Crystal, Space group, Case, Theory, Remark, Result
hexagonal TiSiC2, "P6_3mc, no. 186", -, DFT (PBE), -, hole mass (harmonic mean over directions) 0.647 m_e
triclinic In2Ga3AlAsP5, "P1, no. 1", -, DFT-LDA, -, hole mass (harmonic mean over directions) 0.186 m_e; energy of mixing from In2Ga3AlAs6 and In2Ga3AlP6 in the C2 structure 3.842 meV/atom
monoclinic indium gallium aluminum phosphide (InGa3Al2P6), "C2, no. 5", -, r2SCAN+D3(BJ)-ATM, -, hole mass (harmonic mean over directions) 0.272 m_e
monoclinic ordered Al0.6In0.2Ga0.2P0.6As0.4, "Pm, no. 6", -, DFT (PBEsol), -, hole mass (harmonic mean over directions) 0.283 m_e; energy of mixing from In4GaP3As2 and Al4GaP3As2 in the R3m structure 6.600 meV/atom
orthorhombic GaTeCl, "Pnnm, no. 58", -, PBE+D3(BJ), -, hole mass (harmonic mean over directions) 0.357 m_e
GaVC2, R3m, -, optB86b-vdW, -, hole mass (harmonic mean over directions) 0.837 m_e
hexagonal WAsBr, "P6_3mc, no. 186", -, DFT-LDA, -, hole mass (harmonic mean over directions) 1.194 m_e
tetragonal ordered AgAl0.5Ga0.5Te2, "I-4, no. 82", -, DFT-LDA, -, hole mass (harmonic mean over directions) 0.144 m_e
Li3Cu2Cl5, C2/m, -, DFT (PBE), -, hole mass (harmonic mean over directions) 3.490 m_e; shear modulus (Hill average) 7.31 GPa; Young's modulus (Hill average) 19.21 GPa; highest zone-centre vibration of the computed cell 405.8 cm⁻¹; Poisson's ratio (Hill average) 0.314; longitudinal speed of sound in a polycrystal 3.156 km/s
Mg3ZnCd2Te6, Cm, -, GLLB-SC, -, hole mass (harmonic mean over directions) 0.309 m_e
monoclinic AuAsP2Se7, "C2, no. 5", -, PBE+D3(BJ), doubtful, hole mass (harmonic mean over directions) 0.748 m_e
tetragonal lithium tetraselenophosphate (Li3PSe4), "I-42m, no. 121", -, DFT-LDA, -, hole mass (harmonic mean over directions) 0.868 m_e; shear modulus (Hill average) 9.07 GPa; Young's modulus (Hill average) 24.88 GPa; elastic constant C11 44.16 GPa; elastic constant C12 26.69 GPa; elastic constant C13 29.98 GPa
orthorhombic magnesium cadmium zinc telluride (MgCdZnTe3), "Imm2, no. 44", -, DFT-LDA, -, hole mass (harmonic mean over directions) 0.230 m_e; highest zone-centre vibration of the computed cell 281.2 cm⁻¹
orthorhombic ordered Ba0.5Sr0.5HfO3, "Cmcm, no. 63", -, DFT (PBE), doubtful, hole mass (harmonic mean over directions) 2.013 m_e
triclinic zinc cadmium mercury sulfide (Zn3Cd2HgS6), "P1, no. 1", -, DFT (PBE), -, hole mass (harmonic mean over directions) 0.331 m_e; energy of mixing from ZnHgS2 and ZnCdS2 in the Cm structure 0.568 meV/atom
monoclinic ordered In0.75Ga0.25Se, "Pm, no. 6", "sheet, 2 ML", optB88-vdW, -, hole mass (harmonic mean over directions) 2.010 m_e
trigonal scandium copper indium oxide (ScCu2InO4), "P-3m1, no. 164", -, WC, doubtful, hole mass (harmonic mean over directions) 1.096 m_e
monoclinic scandium yttrium aluminum nitride (ScYAlN3), "Cc, no. 9", -, DFT (r2SCAN), doubtful, hole mass (harmonic mean over directions) 0.962 m_e
Bi4Sb2Te3S6, -, sheet, DFT (PBEsol), doubtful, hole mass (harmonic mean over directions) 0.928 m_e
monoclinic Sn3GeSi8, "C2, no. 5", -, GLLB-SC, -, hole mass (harmonic mean over directions) 0.169 m_e
monoclinic Hg3Mg3Se4S2, "Cm, no. 8", -, DFT (PBEsol), -, hole mass (harmonic mean over directions) 0.177 m_e; energy of mixing from HgMgS2 and HgMgSe2 in the P3m1 structure 1.596 meV/atom
monoclinic ordered InP0.5Sb0.5, "Cm, no. 8", -, mBJ, -, hole mass (harmonic mean over directions) 0.089 m_e
tetragonal Bi2OS2, "P4/nmm, no. 129", "sheet, 2 ML", DFT-LDA, -, hole mass (harmonic mean over directions) 0.098 m_e
HfTiS4, C2/c, "sheet, 1 layer", r2SCAN+D3(BJ), -, hole mass (harmonic mean over directions) 0.218 m_e
cubic strontium lead hafnium oxide (Sr2PbHfO6), "Fm-3m, no. 225", -, DFT (PBEsol), doubtful, hole mass (harmonic mean over directions) 1.212 m_e
LuScNi2Sb2, R3m, -, DFT (PBEsol), doubtful: the gap is so narrow that the bands may be inverted, hole mass (harmonic mean over directions) 0.297 m_e
monoclinic Sn4Hf3GeN8, "Pm, no. 6", -, mBJ, -, hole mass (harmonic mean over directions) 0.645 m_e
GaB3As4, P-43m, -, mBJ, -, hole mass (harmonic mean over directions) 0.232 m_e
monoclinic MgInGaSnN4, "Pm, no. 6", -, DFT (PBEsol), -, hole mass (harmonic mean over directions) 0.408 m_e; shear modulus (Hill average) 66.51 GPa; Young's modulus (Hill average) 172.3 GPa; highest zone-centre vibration of the computed cell 666.1 cm⁻¹; energy of mixing from MgGa2SnN4 and MgIn2SnN4 in the Pm structure -1.599 meV/atom
Ag2GeS3, Cmc21, -, DFT (r2SCAN), -, hole mass (harmonic mean over directions) 0.972 m_e
AlIn3AsSb3, R3m, -, DFT (r2SCAN), -, hole mass (harmonic mean over directions) 0.314 m_e; highest zone-centre vibration of the computed cell 302.1 cm⁻¹; energy of mixing from In4AsSb3 and Al4AsSb3 in the P-43m structure 6.656 meV/atom
monoclinic ordered W0.5Mo0.5SSe, "Cm, no. 8", "sheet, 1L", GLLB-SC, -, hole mass (harmonic mean over directions) 0.489 m_e